{"compound": "magnesium fluorotitanate", "space_group": "R-3, no. 148", "method": "DFT (r2SCAN)", "volumetric mass density [g/cm³]": 2.92, "energy relative to competing phases [meV atom⁻¹]": -63, "crystal binding energy relative to isolated atoms [eV/atom]": 5.22}
{"compound": "Fe7O16Si4", "space_group": "P2_1/c, no. 14", "method": "r²SCAN+U", "volumetric mass density [g/cm³]": 4.25, "energy relative to competing phases [meV atom⁻¹]": 19}
{"compound": "Tc3Ir", "space_group": "P63/mmc", "method": "DFT (r2SCAN)", "volumetric mass density [g/cm³]": 14.27, "energy relative to competing phases [meV atom⁻¹]": -73, "crystal binding energy relative to isolated atoms [eV/atom]": 6.71, "density of states at the Fermi energy [per eV per atom]": 0.95}
{"compound": "Ni2Mo3O8", "space_group": "P63mc", "method": "r²SCAN+U", "volumetric mass density [g/cm³]": 6.23, "energy relative to competing phases [meV atom⁻¹]": 127}
{"compound": "ordered In0.75Ga0.25Bi", "space_group": "P-43m, no. 215", "method": "r²SCAN+rVV10", "volumetric mass density [g/cm³]": 8.02, "energy relative to competing phases [meV atom⁻¹]": 85, "crystal binding energy relative to isolated atoms [eV/atom]": 2.59, "density of states at the Fermi energy [per eV per atom]": 0.55}
{"compound": "CaO6SnTi2", "space_group": "Amm2, no. 38", "method": "DFT (r2SCAN)", "volumetric mass density [g/cm³]": 4.54, "energy relative to competing phases [meV atom⁻¹]": 39, "crystal binding energy relative to isolated atoms [eV/atom]": 6.14}
{"compound": "BeOs3Ti4", "space_group": "P4/mmm, no. 123", "method": "DFT (r2SCAN)", "volumetric mass density [g/cm³]": 11.30, "energy relative to competing phases [meV atom⁻¹]": 18, "crystal binding energy relative to isolated atoms [eV/atom]": 6.49, "density of states at the Fermi energy [per eV per atom]": 0.17}
{"compound": "LaRuSn2", "space_group": "Cmcm, no. 63", "method": "DFT (r2SCAN)", "volumetric mass density [g/cm³]": 8.40, "energy relative to competing phases [meV atom⁻¹]": 18, "crystal binding energy relative to isolated atoms [eV/atom]": 4.77, "density of states at the Fermi energy [per eV per atom]": 0.51}
{"compound": "MgP2Zn2", "space_group": "P-3m1, no. 164", "method": "DFT (r2SCAN)", "volumetric mass density [g/cm³]": 4.17, "energy relative to competing phases [meV atom⁻¹]": -28, "crystal binding energy relative to isolated atoms [eV/atom]": 2.77}
{"compound": "chalcopyrite LiInSe2", "space_group": "I-42d", "method": "r²SCAN+rVV10", "volumetric mass density [g/cm³]": 4.49, "energy relative to competing phases [meV atom⁻¹]": -55, "crystal binding energy relative to isolated atoms [eV/atom]": 3.44, "measured": "LiInSe2 (orthorhombic, Pna21): density = 4.47 g/cm³"}
{"compound": "Fe4O9Ta2", "space_group": "Cc, no. 9", "method": "r²SCAN+U", "volumetric mass density [g/cm³]": 7.15, "energy relative to competing phases [meV atom⁻¹]": 3}
{"compound": "ordered TiIn0.8Al0.2", "space_group": "P4/mmm, no. 123", "method": "DFT (PBEsol)", "volumetric mass density [g/cm³]": 6.73, "energy relative to competing phases [meV atom⁻¹]": 5, "density of states at the Fermi energy [per eV per atom]": 0.90}
{"compound": "BiCa3P", "space_group": "Pm-3m, no. 221", "method": "r²SCAN+rVV10", "volumetric mass density [g/cm³]": 3.83, "energy relative to competing phases [meV atom⁻¹]": 81, "crystal binding energy relative to isolated atoms [eV/atom]": 3.69}
{"compound": "YFe2Al", "space_group": "Pmma", "method": "DFT (r2SCAN)", "volumetric mass density [g/cm³]": 5.45, "energy relative to competing phases [meV atom⁻¹]": 3, "crystal binding energy relative to isolated atoms [eV/atom]": 4.50, "density of states at the Fermi energy [per eV per atom]": 0.49}
{"compound": "Co8Sc3Sn", "space_group": "P3m1, no. 156", "method": "DFT (r2SCAN)", "volumetric mass density [g/cm³]": 7.29, "energy relative to competing phases [meV atom⁻¹]": 28, "crystal binding energy relative to isolated atoms [eV/atom]": 4.64, "density of states at the Fermi energy [per eV per atom]": 0.72}
{"compound": "C2FeN2Sr2", "space_group": "Ibam, no. 72", "method": "DFT (r2SCAN)", "volumetric mass density [g/cm³]": 4.71, "energy relative to competing phases [meV atom⁻¹]": 9, "crystal binding energy relative to isolated atoms [eV/atom]": 5.33}